| Compound | Space group | System | Theory | Remark | Highest phonon wavenumber at q = 0 (without LO–TO splitting) [cm-1] |
|---|---|---|---|---|---|
| Sn₂Se₃ | No. 166 | - | optB88-vdW | without LO-TO splitting | 198 |
| CsBrCl2 | R-3m | - | HSE | without LO-TO splitting | 280 |
| ilmenite-type NaNbO3 | R-3 | -1% biaxial strain in the (0001) plane | GGA-PBEsol | without LO-TO splitting | 787 |
| ZnSn₂BeTe₄ | No. 12 | - | PET-MAD-S 1.6 (machine-learned potential) | without LO-TO splitting | 224 |